Computed values

pristine Cu(110) surface, reaction N2H4 → NH2* + NH2* (dissociative adsorption), surface supercell of 1.08 nm²; transition-state theory on RPBE//r²SCAN+rVV10 (remark: r2SCAN+rVV10 missed its lab check on barriers; a structure isn't fully relaxed); log₁₀ of the first-order rate constant for reaction from the adsorbed state, in s⁻¹, at 100 °C: 4.7; log₁₀ of the first-order rate constant for reaction from the adsorbed state, in s⁻¹, at 200 °C: 6.6; log₁₀ of the first-order rate constant for reaction from the adsorbed state, in s⁻¹, at 300 °C: 7.9; log₁₀ of the first-order rate constant for reaction from the adsorbed state, in s⁻¹, at 400 °C: 8.8
Sb segregated at the Σ9 (114)[1-10] symmetric tilt grain boundary in bcc Mo, energetically preferred site, 0.84 nm² of boundary area per solute atom; r²SCAN; d_min(Sb-Mo) at the Sb solute: 2.76 Å; net atomic charge of the Sb solute (Bader): -0.31 e; Voronoi atomic volume of segregated Sb: 20.2 Å³
amorphous In-Zn oxide (In:Zn = 2:1), In atom (bonded to 6 O; 2.87 Å from the defect) at interstitial H (charge -1; as a hydroxyl; nearest metals Zn at 2.3 Å, In at 2.5 Å, In at 2.7 Å, In at 2.8 Å and In at 2.9 Å); r²SCAN (remark: not checked against measurements; a learned potential made the glass; it may ionize in a larger cell; metals trap two of the electrons, and in HSE06 such forms are almost never as stable as charge +1; without the cell's charged background, about 0.2 eV higher per unit of positive charge; with the core hole its sign may differ); ΔE_B(In 1s, initial state) with respect to the pristine-film In average: -0.40 eV; change in the atom's initial-state In 1s binding energy on introducing the defect: -0.38 eV
amorphous In-Zn-O with In:Zn = 1:3, O atom (neighbours Zn at 2.00 Å (which has 4 O), Zn at 2.00 Å (4 O), Zn at 2.09 Å (4 O), In at 2.16 Å (5 O); 3.21 Å from the defect) at an O vacancy (charge 0; the missing O was bonded to 2 In and 2 Zn; nearest metals In at 1.5 Å, In at 2.0 Å, Zn at 2.5 Å, Zn at 2.9 Å and Zn at 3.0 Å); LAK on r²SCAN geometries (remark: such values missed their lab check; a learned potential made the glass; includes a lasting rearrangement of the glass); ¹⁷O quadrupolar coupling constant C_Q: 2.49 MHz; asymmetry η_Q of the quadrupole coupling tensor: 0.10
bare Rh(111), surface Rh atom (bonded to H and 9 Rh; level with the adsorbate-free surface's top heavy atom; one of 2 alike) beside the adsorbed product of the step NMe2* → MeN=CH2* + H* (earlier: NMe2 is adsorbed alone), coverage 1.01 per nm²; PBEsol ΔSCF on r²SCAN+rVV10 geometries (remark: its lab check passed, but had no case like this; the product may have lower forms); binding energy of the Rh 3d5/2 photoemission line (zero at the Fermi level, calibrated using one measured line): 306.80 eV; Rh 3d5/2 BE shift from the substrate signal: -0.42 eV
single adatom of Bi at a step of type A (square microfacet) on Ti(0001); transition-state theory on r²SCAN+rVV10 with PBEsol's prefactor (remark: this method missed its lab check on barriers; the prefactor is assumed, and may be tenfold off); step-edge exchange rate per path for adatom descent at 25 °C: 2.8e+08 s⁻¹; step-edge exchange rate per path for adatom descent at 100 °C: 1.4e+09 s⁻¹; step-edge exchange rate per path for adatom descent at 250 °C: 8.7e+09 s⁻¹; step-edge exchange rate per path for adatom descent at 400 °C: 2.4e+10 s⁻¹
fluorite PtAl2(110) with 16.2 O atoms per nm², deposited at random and annealed, mean of 2 samples, 148 Å² surface cell; LAK + Boltzmann transport (remark: the same calculation in r2SCAN missed its lab check on pure metals); 1 - p (0 for a specular surface): 0.856; one surface's contribution to (ρ − ρ_0)d in a thick film, averaged over all current directions: 12.46 μΩ cm nm; thickness-normalized surface resistivity contribution, Δρ·t per surface, thick film, [1-10] current direction: 11.96 μΩ cm nm; thickness-normalized surface resistivity contribution, Δρ·t per surface, thick film, [001] current direction: 12.97 μΩ cm nm
isolated Pt adatom on H-terminated 4H-SiC(0001) (one H per topmost Si); r²SCAN+rVV10; minimum adatom–H distance at the TS of the lowest-barrier hop: 1.52 Å; vertical distance above the clean surface's outermost atom at the saddle of the minimum-barrier hop: 0.69 Å; Bader charge at the saddle point for the most favorable hop: -0.69 e; unsigned Hirshfeld spin moment of the adatom in the transition state for the easiest hop: 0.00 μB
Si₃₀B₈O₇₂ model of borosilicate glass with four B for every 15 Si, one NH3 molecule, at one cell's bottleneck, in a ring of 7 Si and 7 O atoms, centred 1.27 Å from the nearest atom of the undisturbed glass, closest contact H to O 1.86 Å, at the transition state; r²SCAN+rVV10 (remark: the glass is a bond-switching model; a lower path may be missing); 7th largest harmonic wavenumber of the guest species with the host immobilized: 900 cm-1; 8th largest harmonic wavenumber of the guest species with the host immobilized: 770 cm-1; 9th largest harmonic wavenumber of the guest species with the host immobilized: 530 cm-1; 10th largest harmonic wavenumber of the guest species with the host immobilized: 390 cm-1; 11th largest harmonic wavenumber of the guest species with the host immobilized: 200 cm-1
interstitial O at the C54-TiSi₂(001)/N-terminated TiN(111) coincidence interface, one solute atom in 1.38 nm², cells matched 7:19 at the surfaces, in-plane twist 4.2°, TiN strains -3.1% and -3.6%, abc setting ordered shortest to longest; r²SCAN (remark: this method missed its lab check; an idealized interface, with no sites tried inside the TiN; may depend strongly on the coverage; the fracture surfaces are metastable; the host has moments that may be an artifact; the conductor would break within itself first); ΔW_sep per solute atom (Rice-Wang), solute on the TiSi₂ fracture surface, negative for embrittlement: -1.62 eV; ΔW_sep (solute on the TiSi₂ fracture surface): -0.19 J/m²
polar orthorhombic (Pca21) ZrO2 with Sc on 12.5% of the cation sites and Mo on 6.25% of the cation sites, stress-free, one quasi-random Zr26Sc4Mo2O64 cell, uniform polarization reversal with oxygen crossing the cation planes, through Pbcm; HSE06 on r²SCAN+rVV10 geometries (remark: not checked against measurements); energy barrier to polarisation reversal, ΔE_b: 177.6 meV per formula unit
amorphous In-Ga-Zn-O (In:Ga:Zn = 1:2:1), O atom (neighbours Ga at 1.86 Å (which has 4 O), Ga at 1.86 Å (5 O), In at 2.25 Å (6 O)), defect-free, melt-quenched sample 7, broadened by 1 eV, energy scale aligned to the experimental peak of ZnO; LAK with a full core hole on r²SCAN geometries (remark: such values missed their lab check; a learned potential made the glass); onset energy of the oxygen K-edge NEXAFS spectrum at the 0.25 Mb level: 532.31 eV; center of gravity of the O K-edge absorption from 528 to 548 eV: 538.62 eV; E_peak (O K-edge XAS, peak 1 of 2): 533.7 eV; O K-edge NEXAFS peak energy (2nd peak out of 2): 537.4 eV
bare monoclinic WO3(001), reaction MeOH → OMe* + H* (dissociative adsorption), 1.08 nm² cell; RPBE//r²SCAN+rVV10 (remark: not checked against measurements); adsorption energy prior to reaction, negative for binding: -0.32 eV; E(product) − E(separated reactants): 1.08 eV; reaction energy ΔE, separated reactants → product, at the most favorable site found: 0.79 eV
the reaction Ti(CH3)Cl3* → TiCl3* + CH3* on Al-terminated Al3Ti(110) precovered with 17.1 H per nm², 1.4 nm² cell; harmonic transition-state theory on optB88-vdW//rev-vdW-DF2 (remark: the same calculation in rev-vdW-DF2 missed its lab check on clean surfaces' barriers; the saddle has no imaginary mode on a rigid slab; the layer rearranges into a higher form than its reference, and a lower one may exist; the search may have missed a lower arrangement of the layer; may be too fast, as any rise to the separated fragments isn't counted); log₁₀ of the forward rate constant k_f (s⁻¹) at 200 °C: 10.0; log₁₀ of the forward rate constant k_f (s⁻¹) at 300 °C: 10.4; log₁₀ of the forward rate constant k_f (s⁻¹) at 400 °C: 10.6
single adatom of Pt at a step of type A (square microfacet) on Hf(0001); transition-state theory on r²SCAN+rVV10 with PBEsol's prefactor (remark: this method missed its lab check on barriers; the program warned about an electronic state; the slab's magnetism may be an artefact); terrace diffusion hop rate per path at 25 °C: 210000 s⁻¹; terrace diffusion hop rate per path at 100 °C: 5.4e+06 s⁻¹; terrace diffusion hop rate per path at 250 °C: 2.2e+08 s⁻¹; terrace diffusion hop rate per path at 400 °C: 1.7e+09 s⁻¹
amorphous In-Ga-Zn-O (In:Ga:Zn = 2:1:2), O atom (neighbours Ga at 1.90 Å (which has 4 O), Zn at 2.02 Å (4 O), In at 2.13 Å (5 O), In at 2.32 Å (5 O); 1.67 Å from the defect) at an O vacancy (charge +2; the missing O was bonded to 2 In, 1 Ga and 1 Zn; nearest metals Ga at 1.6 Å, Zn at 2.1 Å, In at 2.6 Å, In at 2.8 Å and Zn at 3.4 Å); HSE06 on r²SCAN geometries (remark: such values missed their lab check; a learned potential made the glass); ¹⁷O quadrupolar coupling constant C_Q: -2.78 MHz; asymmetry η_Q of the quadrupole coupling tensor: 0.72
amorphous Ga-Zn oxide (Ga:Zn = 2:1), O atom (bonded to 2 Ga and 1 Zn at 1.82 to 1.92 Å), defect-free, quenched sample 4; LAK on r²SCAN geometries (remark: such values missed their lab check; a learned potential made the glass); ¹⁷O quadrupolar coupling constant C_Q: 4.07 MHz
a Si vacancy near the interface of Si2N2O on Si(001), 2.3 Å into the Si from interface 1, at a site bonded to 4 Si; HISS (remark: one site in one model; one charge is only metastable; a nearby site is lower; a lower state of another sort isn't counted; includes a wider rearrangement of the stack; not converged with the cell's size; the same calculation in HSE06 missed its lab check); thermodynamic transition level ε(0/-2) relative to the Si valence band maximum: 1.66 eV
amorphous In-Ga-O with In:Ga = 1:5, Ga atom (bonded to 4 O; 3.69 Å from the defect) at an O vacancy holding one H (charge -1; as H on metal; the missing O was bonded to 3 Ga; nearest metals Ga at 1.6 Å, Ga at 1.8 Å, Ga at 2.5 Å, Ga at 3.4 Å and Ga at 3.6 Å); r²SCAN (remark: not checked against measurements; a learned potential made the glass; metals trap two of the electrons, and in HSE06 such forms are almost never as stable as charge +1; without the cell's charged background, about 0.2 eV higher per unit of positive charge; with the core hole its sign may differ); ΔE_B(Ga 1s, initial state) with respect to the pristine-film Ga average: 0.01 eV; change in the atom's initial-state Ga 1s binding energy on introducing the defect: -0.09 eV
β-Si₃N₄(0001) with surface densities of 6.0 nm⁻² for NH₂ and 6.0 nm⁻² for NH, band of the antisymmetric C-H stretch of CH3 bonded to N (mixed with the antisymmetric C-H stretch of CH3 bonded to C; the higher in wavenumber of 2 such; 2 modes per cell) at the reacting site after the step N-H* + Mo(NtBu)2(NMe2)2 → N-Mo(NtBu)2(NMe2)* + HNMe2, simulation cell of 1.5 nm²; rev-vdW-DF2 (remark: the product may have lower forms); avg. bond length (stretching bonds): 1.101 Å
amorphous In-Ga-O with In:Ga = 1:1, O atom (bonded to 3 In and 1 Ga; 3.54 Å from the defect) at an O vacancy holding one H (charge -1; as H on metal; the missing O was bonded to 3 In and 1 Ga; nearest metals Ga at 1.5 Å, In at 2.4 Å, In at 2.4 Å, In at 2.5 Å and Ga at 3.6 Å); HSE06 on r²SCAN geometries (remark: such values missed their lab check; a learned potential made the glass; it may ionize in a larger cell; metals trap two of the electrons, and in HSE06 such forms are almost never as stable as charge +1); ¹⁷O quadrupolar coupling constant C_Q: -1.82 MHz
polar o-phase (Pca21) ZrO₂ (100) film with 6 layers of metal ions and vacuum on both sides, clean 1×2 slab, polar direction c, 1 V_O and 2 substitutional In on Zr sites per 51 Å² cell, dopants in cation layer 1 (surface); r²SCAN+rVV10 (remark: this method missed its lab check; the doped film is only metastable; the doped film is only metastable with the dopants in the middle; includes a rearrangement of a face with the dopants in the middle); In segregation energy relative to the film centre, negative when favourable: -0.575 eV per In
PdSi (palladium monosilicide) in Pnma, free-standing [001] NW (diameter 0.86 nm), 24 atoms/cell, cell formula Pd₁₂Si₁₂, 300 K, I ∥ wire axis; r²SCAN (remark: not checked against measurements; partly reconstructed from the ideal cut); ballistic conductance at E − E_F = -0.2 eV: 2.27 G₀; ballistic conductance at E − E_F = -0.1 eV: 3.09 G₀; ballistic conductance at E − E_F = +0.1 eV: 1.99 G₀; ballistic conductance at E − E_F = +0.2 eV: 1.83 G₀
Ga₂O₃ in the amorphous phase, O atom (bonded to 3 Ga; 3.66 Å from the defect) at interstitial H (charge -1; as H on metal; nearest metals Ga at 1.6 Å, Ga at 2.3 Å, Ga at 3.0 Å, Ga at 3.1 Å and Ga at 3.2 Å); r²SCAN (remark: not checked against measurements; a learned potential made the glass; usually not the lowest form at this charge; without the cell's charged background, about 0.2 eV higher per unit of positive charge; with the core hole its sign may differ); ΔE_B(O 1s, initial state) with respect to the pristine-film O average: -0.19 eV; change in the atom's initial-state O 1s binding energy on introducing the defect: -0.65 eV
amorphous In-Zn-O with In:Zn = 1:1, O atom (bonded to 3 In and 1 Zn; 3.25 Å from the defect) at interstitial H (charge -1; as a hydroxyl; nearest metals In at 2.6 Å, Zn at 2.6 Å, In at 2.6 Å, In at 2.9 Å and Zn at 2.9 Å); LAK on r²SCAN geometries (remark: such values missed their lab check; a learned potential made the glass; metals trap two of the electrons, and in HSE06 such forms are almost never as stable as charge +1; includes a lasting rearrangement of the glass); ¹⁷O quadrupolar coupling constant C_Q: 2.99 MHz
OH⁻ attack, with N(CH₃)₄⁺, on the Si-Si bond of Si(OH)-Si in water, at a corner site of a ten-atom Si cluster capped with H that models a Si(111) surface, 3 extra explicit H2O, [preassociated etchant] = 1 M, direct route, no adduct; ωB97M-V/C-PCM//B3LYP-D4 (remark: this method missed its lab check); ΔG_RC relative to isolated reactants (T = 25 °C): -29.3 kJ mol⁻¹; ΔG(TS1) vs. separated reactants (Si-O forms, Si-Si breaks, H transfer, 25 °C): 34.4 kJ mol⁻¹; Gibbs free energy of the intermediate (bond cleaved, new group on the central atom) relative to the separated reactants at 25 °C: -16.9 kJ mol⁻¹; free energy of the hydrogen-transfer transition state TS2 with respect to the isolated reactants at 25 °C: 1.7 kJ mol⁻¹; ΔG_PC relative to isolated reactants (T = 25 °C): -101.8 kJ mol⁻¹
unsupported 5-cation-layer HfO₂ (111) slab cleaved from the centrosymmetric orthorhombic Pbcn phase, 4.9 × 5.7 × 5.2 Å cell setting, +1.5% equibiaxial strain, adsorbate-free; one-shot HSE06 on r²SCAN+rVV10 orbitals and geometries (remark: not checked against measurements; it may have no barrier to the lower form; only metastable); E_surf (mean of both faces, relative to the equally strained crystal): 1.35 J/m²; total energy referenced to the zero-strain bulk monoclinic phase (space group P21/c): 496.5 meV per cation
AlH(CH₃)₂ adsorbed on the mixed aluminum/rhodium-terminated (110) face of RhAl already carrying 15.8 aluminum adatoms per square nanometer, A = 1.01 nm²; r²SCAN+rVV10//rev-vdW-DF2 (remark: the same calculation in rev-vdW-DF2 missed its lab check on clean surfaces; a bond is so stretched that an adsorbate may be little more than its pieces; the clean surface was searched harder than the layer); ΔE_ads relative to the clean surface (positive = weaker adsorption): 1.18 eV
alpha-Al2O3 in R-3c, Ge on Al's site next to a vacancy of O, net spin 0 μB at charge +3 and 1 μB at charge +2, in a metastable form at charge +2; DD-r²SCAN (remark: one charge is never the lowest (negative U); the pair isn't bound at some charges; such values missed their lab check); vertical emission energy for radiative electron capture at charge state +3: 4.58 eV; E_abs for electron photoemission to the conduction band from q = +2 (vertical): 7.99 eV; vertical PL energy, valence band hole captured by the defect at q = +2: 2.16 eV; E_abs for hole photoemission to the valence band from q = +3 (vertical): 5.57 eV
KTaO₃ perovskite, (110) film, ε_∥ = -2% (biaxial), Amm2 (C₂ᵥ¹⁴), pseudocubic a ≤ b, monodomain at 0 K with fixed strain; PBEsol (remark: the same calculation in r2SCAN+rVV10 missed its lab check; a very soft mode makes the permittivity uncertain normal to the film; functionals disagree on whether it's polar; the cell is polar, so this may be a frozen ferroelectric's response; the soft mode is very sensitive to the pseudopotentials); mean static relative permittivity: 620; through-thickness static relative permittivity: 1460; static dielectric constant ε_0 in the a direction: 900; b-axis static k value: 900; static relative permittivity along the c axis: 51.9
second intermediate in the aqueous cleavage of the Si-O bond of Si(OSiH3)(OH)F-OSiH3 (a cluster model of SiO2) by HF with HCl, 3 further explicit waters, etchant at 1 mol/L, its parts already together, associative path; at this point: adduct; ωB97M-V/SMD//B3LYP-D4; bond order (Wiberg) of the Si–O linkage to the departing fragment: 0.41; IAO-derived charge of the silicon center: 1.99 e; IAO partial charge of the leaving oxygen atom: -0.85 e
the gas-phase ion-pair formation e⁻ + Nb(NH2)5 → Nb(NH2)4⁺ + NH2⁻ + e⁻; CCSD(T)//ωB97X-D3(BJ) (remark: not checked against measurements); thermochemical threshold E_th(0 K): 7.78 eV